First-principles data

[MACE-MPA-0 (machine-learned potential)] Hf2Mo [P4/mmm, No. 123]: bulk modulus B = 126 GPa
[GGA-PBEsol] NbZr2CN2 [I4mm, No. 107]: bulk modulus B = 274 GPa
[GGA-PBEsol] Ti4NiZn [P4/mmm, No. 123]: bulk modulus B = 136 GPa
[GGA-PBEsol] Ti4TaAg3Al2 [P4mm, No. 99]: bulk modulus B = 134 GPa
[GGA-PBEsol] BaSrZnMoO6 [F-43m, No. 216]: bulk modulus B = 146 GPa
[GGA-PBEsol] SrRh4P3 [P4/mmm, No. 123]: bulk modulus B = 123 GPa
[SevenNet-l3i5 (machine-learned potential)] Sc3Al4Ge2 [P-62m, No. 189]: bulk modulus B = 81 GPa
[GGA-PBEsol] ordered Hg0.25Zn0.75S0.625Se0.375 [P3m1, No. 156]: bulk modulus B = 67 GPa
[LDA] ZnHfS2O [Cc, No. 9]: bulk modulus B = 129 GPa
[PET-OMat-S (machine-learned potential)] VTaP2 [P-3m1, No. 164]: bulk modulus B = 164 GPa
[HSE06+D3(BJ)] HfSnSe2Te2 [P-3m1, No. 164]: bulk modulus B = 40 GPa
[HSE03] In6Al2O [Fm-3m]: bulk modulus B = 43 GPa
[MACE-MPA-0 (machine-learned potential)] Ti3N [R-3c, No. 167]: bulk modulus B = 140 GPa
[GGA-PBEsol] NaLaSSe [R3m, No. 160]: bulk modulus B = 39 GPa
[rev-vdW-DF2] AuBiTe2 [R-3m, No. 166]: bulk modulus B = 59 GPa
[r²SCAN] Pd3Cu2Ge [Cmmm]: bulk modulus B = 170 GPa